First-principles data

Compound & Space group & Case & Method & Remark & Result & lab value \\
\hline
HPd & No. 194 & - & DFT-r2SCAN & - & enthalpy of formation -0.04 eV per atom & - \\
B$_2$ReRu & No. 44 & - & DFT-r2SCAN & - & enthalpy of formation -0.30 eV per atom & - \\
NiCuAu2 & P4/mmm & element: Ni & DFT-r2SCAN & - & average screening contribution to the Ni 2p3/2 shift -0.42 eV & - \\
Dy$_2$O$_2$Se & No. 164 & - & DFT-r2SCAN & 4f moments left out & net magnetization 0.00 μ_B/atom & - \\
ISSb & No. 62 & - & HSE06+D3 & - & theoretical direct band gap 2.32 eV; density 5.59 g/cc & smallest direct gap = 1.88 eV (paraelectric, along c, 298 K, E parallel to c, absorption edge), density = 5.33 g/cm³ (308 K, X-ray) \\
O$_6$WY$_2$ & No. 15 & - & DFT-HSE06 & - & theoretical E$_g$ 4.01 eV & - \\
O$_3$Te & No. 227 & - & DFT-r2SCAN & - & electron DOS mass 0.28 m₀; minimum directional electron effective mass 0.29 m₀; effective electron mass m$_n$* in the direction of largest mass 0.29 m₀; hole DOS mass 12.75 m₀; lowest hole effective mass in any crystal direction 3.49 m₀; maximum eigenvalue of the hole effective-mass tensor 3.49 m₀ & - \\
C$_2$F$_3$HgO$_2$ & No. 2 & - & DFT-HSE06 & - & theoretical direct band gap 4.94 eV & - \\
AsSe$_3$Y$_4$ & No. 139 & - & DFT-r2SCAN & - & average volume per atom 24.1 Å3/atom & - \\
Au$_2$I$_5$Li$_3$ & No. 21 & - & r2SCAN+rVV10 & - & average volume per atom 32.6 Å3/atom & - \\
CePtN & P4/nmm & - & DFT-r2SCAN & - & density 10.44 g/cc; formation energy with respect to competing phases 159 meV atom⁻¹; E$_{coh}$ 5.96 eV per atom; electronic DOS g(E$_F$) 0.20 per eV per atom & - \\
Ge$_2$PdS$_2$Se$_2$ & No. 10 & - & r2SCAN+rVV10 & - & static ε$_r$ 9.9 & - \\
HO$_2$Rh & No. 160 & - & r2SCAN+rVV10 & - & average volume per atom 9.2 Å3/atom & - \\
Ge$_4$KLa & No. 164 & - & DFT-r2SCAN & - & average volume per atom 26.1 Å3/atom & - \\
Y2C2Se & C2/m & - & r2SCAN+rVV10 & - & minimum ħω_p over polarizations 2.43 eV; α$_{sol}$ (flat surface) 49 %; localized surface plasmon resonance quality factor −ε$_1$/ε$_2$ at 633 nm 0.00; reflectivity at 633 nm 39 %; T$_{vis}$ (daylight, 10 nm thick film) 79 %; reflectance difference between polarizations at 633 nm 73 points & - \\
K3PO2S2 & Cmc21 & - & r2SCAN+rVV10 & - & net magnetization 0.00 μ_B/atom & - \\